* CuO₅Sr₄ [I4/m, tetragonal]: PBEsol formation energy from the elements -2.2 eV per atom
* Ag7Bi3 [C2/m]: r2SCAN formation energy from the elements 0.1 eV per atom
* MoCo3Si4 [R3]: GAM (remark: doubtful: it includes the strain energy of another functional's geometry) formation energy from the elements -0.8 eV per atom
* AgCoI₄ [C2, monoclinic]: r2SCAN (remark: doubtful: it includes the strain energy of another functional's geometry) formation energy from the elements -0.4 eV per atom
* CoRu₄Ta₂W [C2/m, monoclinic]: r2SCAN formation energy from the elements -0.1 eV per atom
* PdPt3Si4 [Cm]: PET-OMat-S (machine-learned potential) formation energy from the elements -0.6 eV per atom
* AlMn₂Pt [P4/mmm, tetragonal]: OFR2 (remark: not the ground state) formation energy from the elements -0.5 eV per atom
* Hg₆MgTe₇ [R3m, rhombohedral]: r2SCAN formation energy from the elements -0.3 eV per atom
* Cl₂H₅N [Imm2, orthorhombic]: rev-vdW-DF2 formation energy from the elements -0.6 eV per atom
* Ag₄Au₃ [Immm, orthorhombic]: SevenNet-l3i5 (machine-learned potential) formation energy from the elements -0.1 eV per atom
* CrIr₆Mn₃Nb₂ [C2/m, monoclinic]: LDA (remark: doubtful: it includes the strain energy of another functional's geometry) formation energy from the elements -0.3 eV per atom
* As₃CsHgO₆ [R3, rhombohedral]: r2SCAN formation energy from the elements -1.2 eV per atom